Q: What does r²SCAN molecular dynamics give for the recoil ejection of SiCl3 from the surface of Si₀.₅Ge₀.₅(100)-(2×1):H surface (initially one H per dimer atom) with HCl added at a coverage of 3.3 nm⁻² (kick along the outward normal to the group SiCl3 as a whole, which has 1 Si-Ge bond to the surface and whose Si lies 1.19 Å below the highest atom, 1.22 nm² cell at 0 K, one trajectory after a recoil of 4.139 eV)?
A: The max. displacement in the slab as the SiCl₃ group gets clear is 1.25 angstrom.